Computed values

| formula | symmetry | case | method | remark | result |
|---|---|---|---|---|---|
| Al3 Ru2 | I4/mmm, tetragonal | freestanding 0.71 nm (001) film, 5 atomic layers, both faces Al-terminated and cut 1.26 Å above the next Ru layer | PBEsol on rescaled r2SCAN geometries | not checked against measurements | formation energy per atom relative to the parent bulk crystal at 0 K 0.356 eV atom⁻¹; effective surface energy γ_eff at 0 K (excess energy per nominal area) 1.51 J/m² |
| TaC (tantalum monocarbide) | Fm-3m, cubic | freestanding 0.39 nm (111) film, 3 atomic layers, both faces Ta-terminated | PBEsol on rescaled r2SCAN geometries | not checked against measurements | per-atom excess energy E_exc vs. bulk (0 K, extra atoms vs. Ta metal) 0.843 eV atom⁻¹; surface energy per nominal area at 0 K (excess atoms referenced to Ta metal) 2.37 J/m² |
| TiSi2 (titanium disilicide) | Cmcm, orthorhombic | unsupported Ø 1.51 nm nanowire with [001] axial orientation, made, 45 atoms per repeat, as Ti15Si30 | PBEsol on rescaled r2SCAN geometries | not checked against measurements | formation energy per atom relative to the parent bulk crystal at 0 K 0.488 eV atom⁻¹; effective surface energy γ_eff at 0 K (excess energy per nominal area) 2.10 J/m² |
| PtAl2 (platinum dialuminide) | Fm-3m, cubic | unsupported Ø 0.47 nm nanowire with [100] axial orientation, made, 6 atoms per repeat, as Al4Pt2 | RPBE on rescaled r2SCAN geometries | not checked against measurements | formation energy per atom relative to the parent bulk crystal at 0 K 1.253 eV atom⁻¹; effective surface energy γ_eff at 0 K (excess energy per nominal area) 1.35 J/m² |
| ScAl | Pm-3m | free-standing 0.48 nm thick (110) film, 2 atomic layers | PBEsol on rescaled r2SCAN geometries | not checked against measurements | formation energy per atom relative to the parent bulk crystal at 0 K 0.693 eV atom⁻¹; effective surface energy γ_eff at 0 K (excess energy per nominal area) 1.40 J/m² |
| Re | P63/mmc | free-standing 1.19 nm thick (10-10) film, 10 atomic layers, both faces Re-terminated and cut 0.80 Å above the next layer | PBEsol on rescaled r2SCAN geometries | not checked against measurements | formation energy per atom relative to the parent bulk crystal at 0 K 0.496 eV atom⁻¹; effective surface energy γ_eff at 0 K (excess energy per nominal area) 3.25 J/m² |